First-principles data

Formula; Space group; Functional; Result
CuLa2RbS6; C2/m; r²SCAN+rVV10; net magnetic moment μ 0.00 μB/atom
Bi2Ta3Te5; I-43m; r²SCAN+rVV10; "density ρ 10.82 g/cc; energy above the lowest-energy combination of other phases 76 meV/atom; atomization energy per atom 4.52 eV per atom"
NaMnV2S6; C2/m; r2SCAN; "density ρ 3.04 g/cc; energy above the lowest-energy combination of other phases 4 meV/atom; atomization energy per atom 4.23 eV per atom"
CoSi2Tb; Cmcm; PBE; "density ρ 7.00 g/cc; energy above the lowest-energy combination of other phases 22 meV/atom; density of states at the Fermi level 0.43 per eV per atom"